At the rev-vdW-DF2 level, the band of the bend of OH bonded to two Al (the 3rd highest in wavenumber of 3 such; one mode per cell) at the reacting site before the step O-H* + HfCl4 → O-HfCl3* + HCl on amorphous Al2O3 surface model (OH coverage = 7.2 nm⁻²) (simulation cell of 1.1 nm²) (remark: such values missed their lab check in r2SCAN+rVV10; one small patch, and a learned potential made the glass; other bonds also changed, which the equation doesn't show; less sure, as it couples to atoms that were held) shows a harm. freq. of 695 cm⁻¹. At the DFT-r2SCAN level, an O atom (bonded to 1 In and 3 Zn; 2.99 Å from the defect) at an O vacancy (charge 0; the missing O was bonded to 1 In and 3 Zn; nearest metals Zn at 1.3 Å, Zn at 1.5 Å, Zn at 2.1 Å, In at 2.6 Å and In at 3.4 Å) in amorphous indium-zinc oxide (1:5 In:Zn) (remark: such values missed their lab check; a learned potential made the glass; includes a lasting rearrangement of the glass) shows a ¹⁷O NMR quadrupolar coupling parameter C_Q of 2.22 MHz and a quadrupole asymmetry parameter η of 0.78. At the r2SCAN+rVV10 level, initially bare (110)-oriented rutile GeO2 after a surface uptake of 3.7 × 10¹⁴ HF/cm² (cell area 1.07 nm²) (remark: from a provisional projection; sensitive to the slab's thickness) shows an initial-state average ICOHP of the back bonds to Ge left unbroken, for surface O that gains 1 added H neighbours of -7.64 eV and a mean ICOHP per intact O–Ge back bond in the modified surface, surface O carrying 1 added H of -5.21 eV. According to DD-r2SCAN + one-dimensional multiphonon theory with HSE06 coupling, substitutional Sc on the Si site complexed with substitutional vanadium on the Si site in 4H-carborundum in P63mc, #186 (both defects at cubic (k) sites of the Si sublattice, net magnetic moment 0 μB at q = 0 and 1 μB at q = -1, not the lowest-energy form but a metastable one at q = 0) (remark: other routes probably dominate; such values missed their lab check badly, and real capture can be far faster) has a direct MPE electron capture cross section at 300 K (initial charge 0) of 3.2e-22 cm² and a direct multiphonon-emission cross section for valence-band hole capture at 300 K, q = -1 of 1.3e-21 cm². At the DFT-PBEsol level, GaN:Cr (16.7 cat%), layered hexagonal structure with the layers fixed flat (zero pressure, one Ga40Cr8N48 SQS) (remark: the same calculation in HSE06 missed its lab check) shows a calculated bandgap energy (counting any defect levels) of 0.00 eV. According to LAK on r2SCAN geometries, a Ga atom (bonded to 5 O; 3.21 Å from the defect) at interstitial H (charge -1; as H on metal; nearest metals In at 1.9 Å, In at 2.0 Å, Ga at 3.2 Å, Ga at 3.2 Å and In at 3.5 Å) in amorphous indium-gallium oxide (1:2 In:Ga) (remark: such values missed their lab check; a learned potential made the glass; usually not the lowest form at this charge; includes a lasting rearrangement of the glass) has a ⁷¹Ga quadrupole coupling constant (C_Q) of 9.3 MHz. At the DD-r2SCAN level, C on O's site in MgO in Fm-3m (net spin 2 μB at charge 0 and 1 μB at charge -1) (remark: such values missed their lab check) shows an effective phonon energy ħΩ in charge state 0, along the 0/-1 configuration coordinate of 59 meV, a structural relaxation energy of the q = -1 state from the atomic positions of the q = 0 state of 1.28 eV, an electron–phonon coupling strength (Huang–Rhys factor) in charge state -1, from the geometry of charge state 0 of 19, an effective phonon energy ħΩ in charge state -1, along the 0/-1 configuration coordinate of 61 meV and an emission linewidth at 0 K for electron capture by the 0 charge state of 0.70 eV. According to DFT-r2SCAN, an O atom (bonded to 3 In and 1 Zn; 3.54 Å from the defect) at an O vacancy (charge 0; the missing O was bonded to 2 In, 1 Ga and 1 Zn; nearest metals Ga at 2.2 Å, Zn at 2.2 Å, In at 2.3 Å, In at 2.6 Å and In at 3.0 Å) in amorphous In-Ga-Zn oxide (In:Ga:Zn = 2:1:1) (remark: not checked against measurements; a learned potential made the glass; includes a lasting rearrangement of the glass; with the core hole its sign may differ) has an initial-state ΔBE(O 1s) vs. the O mean in the defect-free film of -0.41 eV and an initial-state O 1s core-level shift (CLS) from the same atom's binding energy in the pristine structure of -0.35 eV. According to r2SCAN on HSE06 geometries, Al on Hf's site next to La on Hf's site in HfZrO4 in Pc (polar orthorhombic phase, Hf and Zr in alternate (001) planes, charge -1, spin 1/2, about C1 symmetry, nucleus: O with 1 Al at 2.00 Å, 1 Hf at 2.08 Å, 1 O at 2.20 Å and 1 Zr at 2.22 Å, 2.2 Å from the atom with the most spin) (remark: this charge is never the stable one; in a test radical the isotropic part was over 25% off the all-electron value) has a ¹⁷O Fermi contact term of -83.3 MHz and an axial component of the ¹⁷O hyperfine tensor, (A∥ − A_iso)/2 of -58.6 MHz. At the r2SCAN with a full core hole level, an O atom (neighbours Ga at 1.84 Å (which has 4 O), Zn at 2.04 Å (3 O), Zn at 2.06 Å (4 O), Zn at 2.10 Å (5 O); 2.65 Å from the defect) at an O vacancy (charge 0; the missing O was bonded to 1 Ga and 2 Zn; nearest metals Ga at 1.5 Å, Zn at 1.6 Å, Zn at 2.5 Å, Ga at 3.2 Å and Ga at 3.5 Å) in amorphous gallium-zinc oxide (5:1 Ga:Zn) (remark: such values missed their lab check; a learned potential made the glass) shows an O K-edge XANES onset shift (same atom, with defect minus without) of 0.07 eV and an O K-edge absorption centroid shift relative to the same atom without the defect of -0.04 eV. At the BEEF-vdW on rev-vdW-DF2 geometries level, an ordered monolayer of the alcohol C10H5F17O (R-OH → RO* + ½ H2, R = 1H,1H,2H,2H-perfluorodecyl) on clean Mo(110) single-crystal surface (surface density 2.38 molecules per nm², 1 in each cell) (remark: this kind of calculation missed its lab check; such changes were mostly too negative) shows a work-function modification Δϕ due to the coating of -0.57 eV. According to rev-vdW-DF2//r2SCAN+rVV10, the ligand transfer F* + SiHCl(CH3)2 → H* + SiFCl(CH3)2, which hands H to a top In atom (originally bonded to 6 F) on InF3 (01-12) (cell area 1.17 nm²) (remark: not checked against measurements) has an initial-state adsorption energy E_ads (negative values indicate binding) of -0.36 eV. At the r2SCAN on r2SCAN+rVV10 geometries level, a C atom (in C6H10; bonded to 2 H and 2 C; one of 2 alike) of reacted 3-hexyne (turned into C7H13 (with CH3 from the slab, on Si)) on amorphous SiO2 bearing 2.1 trimethylsiloxy (OSiMe3) groups and 2.1 OH per nm² (surface concentration Γ = 0.69 nm⁻²) (remark: one small patch, and a learned potential made the glass; the surface is metastable, as it has a lower form; other products may be lower) shows a ground-state partial charge on C from Bader analysis of 0.11 e, a net Bader charge of the core-ionized carbon atom, core-hole charge included of -1.07 e and a gain in QTAIM electron population of the adsorbate due to the core hole (exaggerates the charge transfer) of 0.23. According to RPBE, Al/Au(111) (single adatom, B step, triangular microfacet) (remark: the same calculation in r2SCAN+rVV10 missed its lab check on metal adatoms; the adatom is metastable, as it's lower once it enters or rearranges the surface) has a step-foot adsorption energy, E_ads = E(slab+atom) − E(slab) − E(atom) of -3.641 eV. According to r2SCAN+rVV10, zinc and molybdenum co-doped ZrO2, monoclinic P21/c polymorph, 3.12% and 3.12% of cation sites respectively (zero pressure, one Zr30ZnMoO64 SQS) has an average first-shell bond length of Mo of 1.955 Å. At the r2SCAN with HSE06 band edges level, substitutional Pt on the Sr site in cubic strontium titanium trioxide (remark: spin-orbit coupling matters here, and is left out; less sure for a partly filled d or f shell; the host's gap is unsure) shows a (+/0) thermodynamic transition level above the valence band edge of 1.59 eV and a (+/0) thermodynamic transition level below the conduction band edge of 1.74 eV.